Calculated properties

rock-salt sodium chloride (Fm-3m) (under biaxial strain of +0.75% in the (001) plane) was studied in PBEsol, where its calculated band gap equals 5.0 eV. Experimentally, unstrained NaCl (NaCl type, Fm-3m) has a band gap of 8.5 eV.